Calculated properties

Cs$_2$KCuF$_6$ (space group Fm-3m) by DFT (r2SCAN) → one-dimensional rms displacement of Cs atoms at 0 K 0.046 Å, one-dimensional rms displacement of K atoms at 0 K 0.055 Å, one-dimensional rms displacement of Cu atoms at 0 K 0.040 Å, one-dimensional rms displacement of F atoms at 0 K 0.070 Å
Co(VO)$_2$(PO$_4$)$_2$·4H$_2$O (space group P-1) by r²SCAN+U → one-dimensional rms displacement of Co atoms at 0 K 0.048 Å, one-dimensional rms displacement of V atoms at 0 K 0.038 Å, one-dimensional rms displacement of H atoms at 0 K 0.140 Å, one-dimensional rms displacement of P atoms at 0 K 0.041 Å, one-dimensional rms displacement of O atoms at 0 K 0.064 Å
pyrite-type PdN2 (space group Pa-3) by DFT (r2SCAN) → one-dimensional rms displacement of Pd atoms at 0 K 0.035 Å, one-dimensional rms displacement of N atoms at 0 K 0.057 Å
BaC$_2$S$_2$O$_6$F$_6$ (space group C2/c) by r²SCAN+rVV10 → one-dimensional rms displacement of Ba atoms at 0 K 0.042 Å, one-dimensional rms displacement of C atoms at 0 K 0.064 Å, one-dimensional rms displacement of S atoms at 0 K 0.048 Å, one-dimensional rms displacement of O atoms at 0 K 0.069 Å, one-dimensional rms displacement of F atoms at 0 K 0.085 Å
rhombohedral HoOF by DFT (r2SCAN) → one-dimensional rms displacement of Ho atoms at 0 K 0.029 Å, one-dimensional rms displacement of O atoms at 0 K 0.052 Å, one-dimensional rms displacement of F atoms at 0 K 0.058 Å
AgSc(CO3)2 (space group C2/c) by DFT (r2SCAN) → one-dimensional rms displacement of Ag atoms at 0 K 0.050 Å, one-dimensional rms displacement of Sc atoms at 0 K 0.043 Å, one-dimensional rms displacement of C atoms at 0 K 0.052 Å, one-dimensional rms displacement of O atoms at 0 K 0.065 Å
CsIO$_4$ (space group Pnma) by DFT (r2SCAN) → one-dimensional rms displacement of Cs atoms at 0 K 0.052 Å, one-dimensional rms displacement of I atoms at 0 K 0.046 Å, one-dimensional rms displacement of O atoms at 0 K 0.086 Å
PtAlCrO6 (space group P42nm) by DFT (r2SCAN) → one-dimensional rms displacement of Pt atoms at 0 K 0.023 Å, one-dimensional rms displacement of Al atoms at 0 K 0.043 Å, one-dimensional rms displacement of Cr atoms at 0 K 0.035 Å, one-dimensional rms displacement of O atoms at 0 K 0.049 Å
Ca2Mg(CO3)3 (space group P31c) by DFT (r2SCAN) → one-dimensional rms displacement of Ca atoms at 0 K 0.050 Å, one-dimensional rms displacement of Mg atoms at 0 K 0.052 Å, one-dimensional rms displacement of C atoms at 0 K 0.052 Å, one-dimensional rms displacement of O atoms at 0 K 0.063 Å
ThOS (space group P4/nmm) by DFT (r2SCAN) → one-dimensional rms displacement of Th atoms at 0 K 0.027 Å, one-dimensional rms displacement of O atoms at 0 K 0.054 Å, one-dimensional rms displacement of S atoms at 0 K 0.049 Å
pyrochlore Y$_2$Mn$_2$O$_7$ by r²SCAN+U → one-dimensional rms displacement of Y atoms at 0 K 0.037 Å, one-dimensional rms displacement of Mn atoms at 0 K 0.034 Å, one-dimensional rms displacement of O atoms at 0 K 0.052 Å
triclinic CaGe$_2$O$_5$ by DFT (r2SCAN) → one-dimensional rms displacement of Ca atoms at 0 K 0.048 Å, one-dimensional rms displacement of Ge atoms at 0 K 0.033 Å, one-dimensional rms displacement of O atoms at 0 K 0.054 Å
Cs$_2$UO$_4$ (space group I4/mmm) by DFT (r2SCAN) → one-dimensional rms displacement of Cs atoms at 0 K 0.044 Å, one-dimensional rms displacement of U atoms at 0 K 0.027 Å, one-dimensional rms displacement of O atoms at 0 K 0.066 Å
Na$_2$PdF$_4$ (space group P2$_1$/c) by DFT (r2SCAN) → one-dimensional rms displacement of Na atoms at 0 K 0.066 Å, one-dimensional rms displacement of Pd atoms at 0 K 0.039 Å, one-dimensional rms displacement of F atoms at 0 K 0.067 Å
BaGd$_2$O$_4$ (space group Pnma) by DFT (r2SCAN) → one-dimensional rms displacement of Ba atoms at 0 K 0.036 Å, one-dimensional rms displacement of Gd atoms at 0 K 0.031 Å, one-dimensional rms displacement of O atoms at 0 K 0.059 Å
farringtonite Mg3(PO4)2 (space group P21/c) by DFT (r2SCAN) → one-dimensional rms displacement of Mg atoms at 0 K 0.051 Å, one-dimensional rms displacement of P atoms at 0 K 0.040 Å, one-dimensional rms displacement of O atoms at 0 K 0.057 Å
Hf$_3$B$_4$ (space group Immm) by DFT (r2SCAN) → one-dimensional rms displacement of Hf atoms at 0 K 0.025 Å, one-dimensional rms displacement of B atoms at 0 K 0.054 Å
SrCaZnP$_2$ (space group Cmc2$_1$) by DFT (r2SCAN) → one-dimensional rms displacement of Sr atoms at 0 K 0.045 Å, one-dimensional rms displacement of Ca atoms at 0 K 0.050 Å, one-dimensional rms displacement of Zn atoms at 0 K 0.048 Å, one-dimensional rms displacement of P atoms at 0 K 0.051 Å
BaNi$_2$(PO$_4$)$_2$ (space group R-3) by r²SCAN+U → one-dimensional rms displacement of Ba atoms at 0 K 0.039 Å, one-dimensional rms displacement of Ni atoms at 0 K 0.039 Å, one-dimensional rms displacement of P atoms at 0 K 0.039 Å, one-dimensional rms displacement of O atoms at 0 K 0.055 Å
La$_2$ReO$_5$ (space group I4/m) by DFT (r2SCAN) → one-dimensional rms displacement of La atoms at 0 K 0.033 Å, one-dimensional rms displacement of Re atoms at 0 K 0.026 Å, one-dimensional rms displacement of O atoms at 0 K 0.057 Å
Ca$_2$VO$_4$Cl (space group Pbcm) by DFT (r2SCAN) → one-dimensional rms displacement of Ca atoms at 0 K 0.051 Å, one-dimensional rms displacement of V atoms at 0 K 0.038 Å, one-dimensional rms displacement of O atoms at 0 K 0.061 Å, one-dimensional rms displacement of Cl atoms at 0 K 0.061 Å
MgZn$_2$S$_3$ (space group Cmc2$_1$) by DFT (r2SCAN) → one-dimensional rms displacement of Mg atoms at 0 K 0.059 Å, one-dimensional rms displacement of Zn atoms at 0 K 0.048 Å, one-dimensional rms displacement of S atoms at 0 K 0.051 Å
YCo$_3$O$_6$ (space group C2/m) by r²SCAN+U → one-dimensional rms displacement of Y atoms at 0 K 0.036 Å, one-dimensional rms displacement of Co atoms at 0 K 0.032 Å, one-dimensional rms displacement of O atoms at 0 K 0.048 Å
alpha-SrCN$_2$ by DFT (r2SCAN) → one-dimensional rms displacement of Sr atoms at 0 K 0.044 Å, one-dimensional rms displacement of C atoms at 0 K 0.060 Å, one-dimensional rms displacement of N atoms at 0 K 0.067 Å